Computed values

compound & symmetry & system & functional & remark & result & measured \\
\hline
MnFe2Si & Fm-3m & - & DFT-PBEsol & - & net magnetic moment 0.75 μB per atom & saturation moment per atom 0.44 μB (L2_1) \\
PaBr4 & I41/amd & neutral Pa vacancy, 30-atom cell, Br-rich & DFT-PBEsol & doubtful & formation energy -4.99 eV & - \\
Ag$_{2}$ClBr & R-3m, No. 166 & (11-20) surface, 4.1 Å thin film & PET-OMat-S (machine-learned potential) & - & surface energy 0.04 J/m² & - \\
LaAlH6 & R-3m & (11-20) surface, 12.9 Å film & HSE06@PBE & - & ionization potential 5.90 eV & - \\
In$_{2}$TeSe & R3m, No. 160 & nanosheet, 1 ML & r2SCAN+D3(BJ) & doubtful & electron affinity 3.97 eV & - \\
HfZrSe$_{4}$ & R-3m, No. 166 & (11-20) surface, 9.9 Å thin film & DFT-PBEsol & - & work function 4.94 eV & - \\
wurtzite InN & P63mc & (10-10) surface, 15.5 Å film & optB88-vdW & doubtful: it includes the strain energy of another functional's geometry & surface energy 1.43 J/m² & - \\
Ga4TeSeS2 & - & neutral V_S center (site 1 of 2) in a sheet, 32 atoms/cell & DFT-HSE06 & doubtful & electron affinity 4.37 eV & - \\